compound; symmetry; case; method; formation energy [eV/atom]; expt.
BaSrZrTiN4; P4mm; -; r²SCAN; -1.54; -
KScGeO4; Pnma; without spin polarization; r2SCAN+rVV10; -2.61; -
Ti2WO7; C2/m; -; r2SCAN+U; -2.78; -
Ac2Co; Pnma; -; r²SCAN; 0.17; -
TaN; Pm; -; revTPSS; -1.21; TaN (phase not stated): formation enthalpy = -58.2 kcal/mol (298 K)
Cs2MgGeS4; P42/nnm; -; HSE06+D3; -1.20; -
CoAl6; Cmcm; -; r²SCAN; -0.16; -
Be2Ga5P5Se2; Pmn21; -; HSE06; -0.62; -
Li2Y2Zr5N8; P-3m1; -; r²SCAN; -1.71; -
ZnMo2O4; Fd-3m; -; HSE06; -1.63; -
Cu2CdSiSe4; P-42m; -; r2SCAN+rVV10; -0.42; -
Bi2NiO4; P21/c; -; r2SCAN+rVV10; -1.27; -